| Crystal | Space group | Theory | Result |
|---|---|---|---|
| MgZrPd2 | Fm-3m | r2SCAN | volume 17.3 Å³ per atom |
| V3CN | Pnnm | r2SCAN | magnetic moment 0.00 μB per atom |
| V2OsB2 | P4/mbm | r2SCAN | shear modulus 210 GPa; Young's modulus 517 GPa |
| HfAs | P63/mmc | PBE | density 10.31 g/cm³; energy above competing phases 40 meV/atom; cohesive energy 5.64 eV/atom; states at Fermi level 0.54 per eV per atom |
| Sm2VRh3Si4 | C222 | r2SCAN | density 7.57 g/cm³; energy above competing phases 42 meV/atom; states at Fermi level 0.38 per eV per atom |
| TbTaON2 | Pnma | PBE | density 10.17 g/cm³; energy above competing phases 36 meV/atom |
| Mn3FeO8 | Cmmm | r2SCAN+U | largest atomic moment 3.50 μB; magnetisation 0.00 T; size of the spin polarisation at Fermi level 0.0 %; lead of parallel spins over the best other order -20.9 meV per magnetic atom |
| AgAu4I5 | P-42_1m | r2SCAN+rVV10 | formation energy -0.07 eV per atom |